Within PBEsol, Mg2SiO4 in Cmc21 (+2.4% biaxial strain in the (001) plane) is found to have an ε(0) of 21. As measured, unstrained Mg2SiO4 (forsterite, Pnma) has a static permittivity of 6.3 (commercial microwave dielectric ceramic).
Pb2HgO2Cl2 in No. 12 was studied in PBEsol, where its ε(0) equals 27.
KIn2TaSe4 in No. 121 was studied in PBEsol, where its ε(0) equals 22.
Within PBEsol, Sr2PtSe in No. 166 (remark: doubtful) is found to have an ε(0) of 15.
Na4BaAs2 in No. 166 was studied in PBEsol (remark: doubtful), where its ε(0) equals 24.
LiC2S2 in No. 12 was studied in PBEsol (remark: doubtful), where its ε(0) equals 10.
MgZn5S2Se4 in Cm (-1.5% uniaxial strain along [001]) was studied in PBEsol, where its ε(0) equals 9.
Within r2SCAN+D3(BJ)-ATM, CuMgZnAlS4 in No. 82 is found to have an ε(0) of 8.
Within r2SCAN, ScGaZnO4 in No. 160 is found to have an ε(0) of 14.
Within PBEsol, cubic perovskite rubidium magnesium chloride (under biaxial strain of -1% in the (110) plane) is found to have an ε(0) of 9.
SrSnN2 in No. 122 was studied in PBEsol (remark: doubtful), where its ε(0) equals 16.
Within r2SCAN, BeCdSeTe in No. 9 is found to have an ε(0) of 10.